Computed values

Calculations on one H2O molecule on free-standing graphene with a ten-atom hole (two fused rings) whose 8 rim atoms each carry one H (in its physisorption well) with r2SCAN+rVV10 yield a longest O-H bond length in the molecule of 0.966 Å, a greatest distance by which a membrane atom is displaced of 0.16 angstrom and a total spin magnetic moment of 0.00 μ_B.